{"compound": "Z phase (NbCrN)", "system": "substitutional W on the Cr site (W_Cr), substituted fraction x = 1/8", "method": "r²SCAN+rVV10", "average DOS within approximately ±0.4 eV of the Fermi level [states/eV per atom]": 0.356}
{"compound": "Ti3Ru2Pt", "space_group": "P4/mmm", "system": "(110) surface, 4.4 Å film", "method": "r2SCAN meta-GGA", "remark": "doubtful", "average DOS within approximately ±0.2 eV of the Fermi level [states/eV per atom]": 0.717}
{"compound": "P3 Ti4", "space_group": "#220", "system": "substitutional S on the P site (S_P), substituted fraction x = 1/12", "method": "DFT-LDA", "remark": "doubtful: it includes the strain energy of another functional's geometry", "energy of substitution [eV]": -0.27}
{"compound": "S5 Sc5 Si1", "space_group": "#12", "system": "(100)-oriented surface, 5.5 Å thin film", "method": "BEEF-vdW", "average DOS within approximately ±0.2 eV of the Fermi level [states/eV per atom]": 0.295}
{"compound": "Cd2Hg2SSe3", "space_group": "P3m1", "method": "r2SCAN meta-GGA", "V/N [A^3/atom]": 28.3}
{"compound": "Al4 Cu1 Ni2 Pt1", "space_group": "#99", "system": "substitutional Cd on the Al site (Cd_Al) (next to 6 Al and 8 Ni), substituted fraction x = 1/16", "method": "mBEEF", "remark": "doubtful: it includes the strain energy of another functional's geometry", "energy of substitution [eV]": 1.79}
{"compound": "Pt2 Sn1", "space_group": "#139", "system": "(100)-oriented surface, 5.9 Å thin film", "method": "r²SCAN+SOC", "workfunction [eV]": 4.91}
{"compound": "Fe5 Ir1", "space_group": "#65", "system": "(100)-oriented surface, 8.1 Å thin film", "method": "DFT-LDA", "magnetic moment [μB/atom]": 2.18}
{"compound": "SrLaAuSTe2", "space_group": "Cmcm", "system": "neutral S vacancy, 36-atom cell", "method": "r2SCAN meta-GGA", "calculated widest band gap in the vicinity of the Fermi level [eV]": 1.190, "calculated ε(lowest unoccupied) − ε(highest occupied) [eV]": 1.190}
{"compound": "Ga1 Ge1 Mn1", "space_group": "#129", "system": "substitutional Cd on the Ge site (Cd_Ge), substituted fraction x = 1/8", "method": "GGA-PBEsol", "energy of substitution [eV]": 0.90}
{"compound": "C3 O2 Ti6", "space_group": "#12", "method": "r2SCAN meta-GGA", "V/N [A^3/atom]": 10.8}
{"compound": "C1 Y3", "space_group": "#71", "system": "(010)-oriented surface, 9.9 Å thin film", "method": "HSE12s", "workfunction [eV]": 2.62}